First-principles data

When orthorhombic ZnHg4SSe4 in No. 44 is calculated with DFT (PBEsol), the E_form is -0.29 eV atom⁻¹.
We ran r²SCAN+SOC on Hf2PdPt3Au2 in C222 (remark: doubtful: it includes the strain energy of another functional's geometry) and found that its E_form is -0.89 eV atom⁻¹.
When orthorhombic Tl3NbO4 in No. 44 is calculated with DFT-LDA, the E_form is -1.83 eV atom⁻¹.
When CdZnSi2P4 in I-4 is calculated with SevenNet-l3i5 (machine-learned potential), the E_form is -0.27 eV atom⁻¹.
We ran HSE06 hybrid DFT on cubic Ta6CuSn in No. 200 (remark: doubtful: it includes the strain energy of another functional's geometry) and found that its E_form is 0.09 eV atom⁻¹.
When monoclinic PdTe5 in No. 10 is calculated with DFT (PBEsol), the E_form is -0.17 eV atom⁻¹.
We ran AM05 on hexagonal V2RhC in No. 194 (remark: doubtful: it includes the strain energy of another functional's geometry) and found that its E_form is -0.54 eV atom⁻¹.
When rhombohedral YAuSe2 in No. 166 is calculated with WC, the E_form is -1.07 eV atom⁻¹.
When rhombohedral Cu2InSnSb2 in No. 160 is calculated with DFT (PBEsol), the E_form is 0.04 eV atom⁻¹.
We ran SCAN on tetragonal MgPd2Ga in No. 123 and found that its E_form is -0.75 eV atom⁻¹.
We ran r²SCAN+rVV10 on tetragonal YCoBN in No. 129 and found that its E_form is -1.21 eV atom⁻¹.
We ran PET-OMAD-S (machine-learned potential) on InAl3AsSb3 in R3m and found that its E_form is -0.14 eV atom⁻¹.